ordered NiGe₀.₅Si₀.₅ [Pmn2₁]
functional: DFT-r2SCAN
absorption of a small sphere in water (400 to 700 nm): 14 μm²/μm³
absorption of a small sphere in water (700 to 1350 nm): 6.4 μm²/μm³

PtV₂S₆ [C2/m]
functional: r2SCAN+rVV10
absorption of a small sphere in water (400 to 700 nm): 8.9 μm²/μm³
absorption of a small sphere in water (700 to 1350 nm): 4.2 μm²/μm³

ThPuP₂ [R3̄m]
functional: DFT-r2SCAN
absorption of a small sphere in water (400 to 700 nm): 14 μm²/μm³
absorption of a small sphere in water (700 to 1350 nm): 9.1 μm²/μm³

Pt₆ZnBi [P4/mmm]
functional: DFT-r2SCAN
absorption of a small sphere in water (400 to 700 nm): 8.2 μm²/μm³
absorption of a small sphere in water (700 to 1350 nm): 2.4 μm²/μm³

MgIr₃In₂ [P4/mmm]
functional: DFT-r2SCAN
absorption of a small sphere in water (400 to 700 nm): 18 μm²/μm³
absorption of a small sphere in water (700 to 1350 nm): 6.6 μm²/μm³

Mg₄Pt₅Cu [P4/mmm]
functional: DFT-r2SCAN
absorption of a small sphere in water (400 to 700 nm): 18 μm²/μm³
absorption of a small sphere in water (700 to 1350 nm): 5.1 μm²/μm³

HfBe₅ [P6/mmm]
functional: DFT-r2SCAN
absorption of a small sphere in water (400 to 700 nm): 14 μm²/μm³
absorption of a small sphere in water (700 to 1350 nm): 5.9 μm²/μm³

PaHCl [R3̄m]
functional: r2SCAN+rVV10
absorption of a small sphere in water (400 to 700 nm): 18 μm²/μm³
absorption of a small sphere in water (700 to 1350 nm): 7.5 μm²/μm³

Zr6CoRh2 [Amm2]
functional: DFT-r2SCAN
absorption of a small sphere in water (400 to 700 nm): 13 μm²/μm³
absorption of a small sphere in water (700 to 1350 nm): 4.0 μm²/μm³

Pd5In [P-62m]
functional: DFT-r2SCAN
absorption of a small sphere in water (400 to 700 nm): 19 μm²/μm³
absorption of a small sphere in water (700 to 1350 nm): 4.3 μm²/μm³

Y₂GeS [I4₁/amd]
functional: DFT-r2SCAN
absorption of a small sphere in water (400 to 700 nm): 16 μm²/μm³
absorption of a small sphere in water (700 to 1350 nm): 6.8 μm²/μm³

Sc₂MgPd₄Al [R3̄m]
functional: DFT-r2SCAN
absorption of a small sphere in water (400 to 700 nm): 30 μm²/μm³
absorption of a small sphere in water (700 to 1350 nm): 4.2 μm²/μm³

ScZnGe [P6₃/mmc]
functional: DFT-r2SCAN
absorption of a small sphere in water (400 to 700 nm): 13 μm²/μm³
absorption of a small sphere in water (700 to 1350 nm): 3.3 μm²/μm³

TiZnAl6 [P4/mmm]
functional: DFT-r2SCAN
absorption of a small sphere in water (400 to 700 nm): 7.1 μm²/μm³
absorption of a small sphere in water (700 to 1350 nm): 2.3 μm²/μm³

ScRuIr₂B [P4/mmm]
functional: DFT-r2SCAN
absorption of a small sphere in water (400 to 700 nm): 6.6 μm²/μm³
absorption of a small sphere in water (700 to 1350 nm): 5.2 μm²/μm³

La2AgAuZn4 [Amm2]
functional: DFT-r2SCAN
absorption of a small sphere in water (400 to 700 nm): 20 μm²/μm³
absorption of a small sphere in water (700 to 1350 nm): 5.4 μm²/μm³

Y₂Ni₃CuAs₄ [P4̄m2]
functional: DFT-r2SCAN
absorption of a small sphere in water (400 to 700 nm): 16 μm²/μm³
absorption of a small sphere in water (700 to 1350 nm): 6.7 μm²/μm³

TaAgAu₂ [R3m]
functional: DFT-r2SCAN
absorption of a small sphere in water (400 to 700 nm): 21 μm²/μm³
absorption of a small sphere in water (700 to 1350 nm): 2.9 μm²/μm³

ScCo₃Si₂ [P6/mmm]
functional: DFT-r2SCAN
absorption of a small sphere in water (400 to 700 nm): 18 μm²/μm³
absorption of a small sphere in water (700 to 1350 nm): 5.1 μm²/μm³

LiCeGe₂ [Pnma]
functional: DFT-r2SCAN
absorption of a small sphere in water (400 to 700 nm): 11 μm²/μm³
absorption of a small sphere in water (700 to 1350 nm): 4.8 μm²/μm³

Mg₂ZnAl₂ [P4/mbm]
functional: DFT-r2SCAN
absorption of a small sphere in water (400 to 700 nm): 7.7 μm²/μm³
absorption of a small sphere in water (700 to 1350 nm): 2.9 μm²/μm³

HfTi₃Al₃ [P6₃/m]
functional: DFT-r2SCAN
absorption of a small sphere in water (400 to 700 nm): 12 μm²/μm³
absorption of a small sphere in water (700 to 1350 nm): 4.2 μm²/μm³

LaIn7 [Fm-3m]
functional: DFT-r2SCAN
absorption of a small sphere in water (400 to 700 nm): 9.8 μm²/μm³
absorption of a small sphere in water (700 to 1350 nm): 2.3 μm²/μm³

Sc₂NiSn₆ [Cmmm]
functional: DFT-r2SCAN
absorption of a small sphere in water (400 to 700 nm): 12 μm²/μm³
absorption of a small sphere in water (700 to 1350 nm): 3.9 μm²/μm³